Calculated properties

crystal & symmetry & case & theory & remark & result & experiment \\
\hline
Zr2Ta2MoC5 & Imm2 & (010) surface, 4.5 Å film & vdW-DF3-opt1 & doubtful & density of states within about 0.2 eV of the Fermi level 0.376 states/eV per atom & - \\
YVN2 & P63/mmc & - & PBEsol & - & shear modulus (Hill average) 152.0 GPa; Young's modulus (Hill average) 374.9 GPa; elastic constant C11 403.3 GPa; elastic constant C12 134.2 GPa; elastic constant C13 126.6 GPa; elastic constant C33 543.3 GPa & - \\
antifluorite Mg2Ge & Fm-3m & - & PBEsol & - & longitudinal speed of sound in a polycrystal 5.940 km/s; transverse speed of sound in a polycrystal 3.696 km/s; elastic Debye temperature 436.7 K & Debye temperature 363 K \\
Al6C3N2 & R-3m & F dopant on a N site (F_N), 1 in every 8 substituted & r2SCAN+D4 & doubtful: it includes the strain energy of another functional's geometry & substitution energy 0.39 eV & - \\
TiMo2GaC2 & P63/mmc & Cd dopant on a Ga site (Cd_Ga), 1 in every 8 substituted & PBEsol & - & density of states within about 0.4 eV of the Fermi level 0.421 states/eV per atom & - \\
Ti2VSn & P4/mmm & (110) surface, 4.7 Å film & HSE03 & - & density of states within about 0.2 eV of the Fermi level 0.446 states/eV per atom; spin polarisation near the Fermi level 1.34 %; largest spin moment on one atom 2.271 μB & - \\
AgH2SO5 & P-1 & neutral missing H atom (v_H) (site 1 of 2), supercell of 36 atoms & r2SCAN & - & net spin moment of the cell 1 μB; largest spin moment on one atom 0.503 μB & - \\
ScMn4P2 & P42/mnm & - & r2SCAN-L & - & calculated band gap 0.00 eV & - \\
WMo4S10 & Cm & sheet, 1 layer & PET-OMat-S+D3(BJ) (machine-learned potential) & - & formation energy -0.91 eV per atom & - \\
Fe6Al2B & P-62m & neutral interstitial N (N_i), supercell of 27 atoms & HSE06 & - & density of states within about 0.4 eV of the Fermi level 0.277 states/eV per atom; spin polarisation near the Fermi level -38.74 %; net spin moment of the cell 45.59 μB; largest spin moment on one atom 2.851 μB & - \\
MnFe4CoNi2 & P2/m & neutral Co-on-Fe antisite defect (Co_Fe) (next to 4 Fe, 4 Mn and 4 Ni), 32-atom simulation cell, with respect to the elemental phases & r2SCAN & doubtful: it includes the strain energy of another functional's geometry & formation energy -0.45 eV & - \\
NaLaNiWO6 & P21/m & Mn dopant on a Na site (Mn_Na), 1 in every 4 substituted & PBEsol+DMFT & - & largest lasting moment of a d shell in the paramagnet 4.861 μB; largest instantaneous moment of a d shell 4.876 μB & - \\
NaLiTe & Pnma & (0 1 0) surface, d_slab = 4.6 Å & rSCAN & doubtful: it includes the strain energy of another functional's geometry & surface energy 0.39 J/m² & - \\
SrMg2Cu2Sn2 & R-3m & (11-20) surface, d_slab = 11.2 Å & r2SCAN & - & surface energy 0.86 J/m² & - \\
V6Mo & R-3 & (11-20) surface, d_slab = 5.6 Å & SCAN+rVV10 & - & density of states within about 0.2 eV of the Fermi level 1.488 states/eV per atom & - \\
In5Sn2Bi4 & P2/m & (0 0 1) surface, d_slab = 11.0 Å & PBEsol & - & work function 4.13 eV & - \\
AlB3P3As & Pm & Si substituting for As, 1 in 8 & PBEsol & - & substitution energy 0.49 eV & - \\
BiAs3S6 & P21/m & 2D slab, 2 layers thick & r2SCAN+D3(BJ) & - & cleavage energy 0.46 J/m² & - \\
YInV2O8 & I-4m2 & Nb substituting for V (site 2 of 2), 1 in 6 & PBEsol & - & substitution energy -0.07 eV & - \\
ScAlNb2O8 & Cm & neutral interstitial Nb (Nb_i), supercell of 36 atoms & TASK & - & net spin moment of the cell 0.998 μB; largest spin moment on one atom 0.593 μB & - \\
Ca2ZrPbO6 & R3 & - & r2SCAN & - & mean electronic relative permittivity 4.541; long-wavelength refractive index (mean over directions) 2.131; birefringence (extraordinary less ordinary index) -0.034 & - \\
TaNiGa & I4mm & - & PBEsol & - & bulk modulus 196 GPa & - \\
SrO4Cl2 & - & 2D slab & MS0 & - & ionization potential 5.19 eV & - \\
ordered Ta0.375Nb0.625N & P-6m2 & - & r2SCAN & - & density of states within about 0.4 eV of the Fermi level 0.181 states/eV per atom & - \\
In3Bi3S8 & R-3m & Zn dopant on an In site (Zn_In) (6-fold site), 1 in every 6 substituted & r2SCAN & - & substitution energy -0.17 eV & - \\
Cd4SnS4Se & Cm & neutral S vacancy (site 1 of 4), 30-atom cell, from the pure elements & r2SCAN & - & formation energy 2.96 eV & - \\
AgInSe2 & Pna21 & (010) surface, 8.5 Å film & r2SCAN & - & calculated band gap 1.41 eV & bulk AgInSe2 (I-42d): band gap 1.23 eV (approximate value) \\
PdNi3 & P4/mmm & (1 1 0) surface, d_slab = 5.5 Å & BLYP+SOC & - & work function 4.66 eV & - \\
KLiS & - & (100) slab, thickness ≈ 13 Å, Rb substituted for the outermost K & HISS+SOC & - & electron affinity 1.06 eV & - \\
Cr2WMoC4 & Pmm2 & Mn substituting for Cr (site 2 of 2), 1 in 8 & HSE06 & - & density of states within about 0.4 eV of the Fermi level 0.166 states/eV per atom & - \\
ordered Si0.5Ge0.4Sn0.1 & C2 & - & PBEsol & - & bulk modulus 77 GPa & - \\
Mn2Ni4Zn3 & C2/m & (1 1 0) surface, d_slab = 9.9 Å & HSEsol & - & work function 4.15 eV & - \\